Calculated properties

O interstitial near the amorphous Al2O3/amorphous SiO2 interface (depth of 5.5 Å in amorphous SiO2 from interface 1, 2 Si neighbor(s) in charge state +1, 2 Si neighbor(s) in charge state -2) was studied in HISS (remark: one site in one model; shallow levels aren't counted; includes a wider rearrangement of the stack; the defect moves or rebonds away from this site; its depth differs with its charge), where its q(EF = E_VBM), a-Al2O3 equals 1 e and its stable charge state at the CBM of amorphous Al2O3 equals -2 e.